Within GGA-PBEsol, a neutral Ga vacancy (site 2 of 2) in Ga2In3As5 (space group Cm) (40-atom cell, from the pure elements) (remark: doubtful) is found to have a defect formation energy of 2.9 eV.
Within GGA-PBE, the (001) surface of Pd (space group Fm-3m, no. 225) (t_film = 13.8 Å) is found to have an E_vac − EF of 5.1 eV. In the lab, Pd (Fm-3m) shows a work function of 4.97 eV (after 1000 h outgassing at 900 K, photoelectric).
The (100) surface of θ-Al2O3 (space group C2/m, no. 12) (t_film = 5.8 Å) was studied in GGA-PBEsol, where its electron affinity equals 2.9 eV. Experimentally, Al2O3 (phase not stated) has an electron affinity of 1.92 eV.
Within r²SCAN, V substituting for Ti (site 1 of 2) in WTi3C4 (space group R-3m) (16.7% V) is found to have an electronic density of states near the Fermi level (within about 0.4 eV) of 0.322 states/eV per atom.
The (100) surface of SrAg2AlSb (space group I4mm) (4.4 Å film) was studied in GGA-PBE (remark: doubtful), where its electronic density of states near the Fermi level (within about 0.2 eV) equals 0.349 states/eV per atom.
Within r²SCAN, Ru5Ir (space group R32) is found to have an electronic density of states near the Fermi level (within about 0.4 eV) of 0.805 states/eV per atom.
In3GaSe4 (space group Pm) was studied in PET-OMat-S+D3(BJ) (machine-learned potential), where its average volume per atom equals 28 Å³/atom.
Within GGA-PBE, a neutral Si vacancy (site 5 of 5) in Co4NiSi10 (space group P-1) (30-atom cell) is found to have an electronic density of states near the Fermi level (within about 0.4 eV) of 0.341 states/eV per atom.
The (001) surface of rock-salt HfN (t_film = 11.3 Å) was studied in PW91, where its electronic density of states near the Fermi level (within about 0.2 eV) equals 0.326 states/eV per atom.
The (11-20) surface of Al2GaIn2P5 (space group R3m, no. 160) (t_film = 8.0 Å) was studied in revPBE+D3(BJ), where its calculated band gap equals 1.5 eV.
Within PET-OMat-S (machine-learned potential), Ga2Al3PSb4 (space group R3m) (remark: without LO-TO splitting) is found to have a highest phonon wavenumber at q = 0 (without LO–TO splitting) of 408 cm^-1.
Within HSE06@PBE, the (100) surface of BrHOPb (space group Pnma, no. 62) (t_film = 3.6 Å) is found to have a calculated Eg (direct) of 3.762 eV.
AsSbSe2Te (space group R3m) was studied in PBE+D3 (remark: doubtful: it includes the strain energy of another functional's geometry), where its formation energy equals -0.1 eV/atom.
InSbTe3 (space group R3m, no. 160) was studied in optB88-vdW (remark: doubtful), where its electronic density of states near the Fermi level (within about 0.4 eV) equals 0.248 states/eV per atom.
The (101) surface of CoMo (space group P4/mmm, no. 123) (t_film = 4.3 Å) was studied in GGA-PBEsol, where its mean nearest-neighbour distance equals 2.434 Å, its separation of the film's two opposite outermost atomic planes equals 1.971 Å and its minimum nearest-neighbour distance equals 2.434 Å.
Within GGA-PBE, the (10-10) surface of ZrRe2 (space group P63/mmc) (13.7 Å film) is found to have a mean nearest-neighbour distance of 2.723 Å, a separation of the film's two opposite outermost atomic planes of 11.97 Å and a minimum nearest-neighbour distance of 2.538 Å.
The (110) surface of Nb3Ta (space group Fm-3m, no. 225) (t_film = 4.6 Å) was studied in WC, where its electronic density of states near the Fermi level (within about 0.2 eV) equals 1.301 states/eV per atom.
Within GGA-PBEsol, a (10-10) film of Li3LaBi2 (about 12 Å thick, with Ag for the outermost Li) is found to have a valence band maximum below the vacuum level of 4.5 eV.
Within RPBE, the (010) surface of CoFe (space group Cmmm, no. 65) (t_film = 16.1 Å) is found to have an E_vac − EF of 4.5 eV.
Within GGA-PBEsol, CSi8Sn3 (space group C222, no. 21) is found to have an electronic density of states near the Fermi level (within about 0.4 eV) of 0.140 states/eV per atom and a ΔE_mix vs. I41/amd SnSi2 and I41/amd CSi2 of 73.81 meV per atom.
A Sn atom occupying a Sb lattice site (SnSb) in PtSbY (space group F-43m, no. 216) (1 out of 8) was studied in PET-OMat-S+D3(BJ) (machine-learned potential), where its ΔE_sub equals 0.3 eV.
S3TeW2 (space group Pmc21, no. 26) was studied in HSE03, where its calculated band gap equals 1.2 eV.
An atomically thin sheet of 3R-MoS2 (space group R3m, no. 160) (1-layer slab) was studied in r2SCAN+D3(BJ)-ATM, where its cleaving energy equals 0.3 J/m^2.
S substituting for I in MoPI (space group P63mc) (1 in 8) was studied in r2SCAN+rVV10, where its cell parameter a equals 3.364 Å, its lattice parameter c equals 12.66 Å, its average nearest-neighbor distance at the 3-coordinate dopant site equals 2.410 Å and its relative change in volume per atom equals -1.565 %.